Within r²SCAN+rVV10, CsTcHBr6 (space group P-1) is found to have a formation energy per atom of -0.86 eV/atom.

Within r²SCAN, CaAgAl4 (space group Cmcm) is found to have a Ca 3d projected DOS at the Fermi level (states/eV per Ca atom) of 0.26, an Ag 4d projected DOS at the Fermi level (states/eV per Ag atom) of 0.033 and an Al 3p projected DOS at the Fermi level (states/eV per Al atom) of 0.18.

Within r²SCAN+rVV10, MgSn5Te6 (space group C2/m) is found to have a K/G of 1.65, a longitudinal wave velocity of 3.69 km/s, a speed of sound (transverse waves) of 2.14 km/s, an average acoustic velocity of 2.37 km/s, a Debye temperature of 225 K and a minimum lattice thermal conductivity κ_min of 0.45 W/(m·K).

Cs5PTe (space group P4/mmm) was studied in r²SCAN+rVV10, where its electron density-of-states effective mass equals 0.37 m0, its N_c at 300 K equals 5.6e+18 cm^-3, its energy of the next conduction band above the lowest one equals 0.80 eV, its hole effective mass m_h* equals 0.98 m0, its hole density-of-states effective mass equals 1.2 m0 and its N_V (300 K) equals 3.2e+19 cm^-3.